Calculated properties

## Ni$_2$Pt$_2$TiSi$_3$ (space group P2)
HSE06 results
remark: doubtful: it includes the strain energy of another functional's geometry
enthalpy of mixing ΔH$_{mix}$ from the Cmm2 end members Ni$_4$TiSi$_3$ and Pt$_4$TiSi$_3$: 26.57 meV atom⁻¹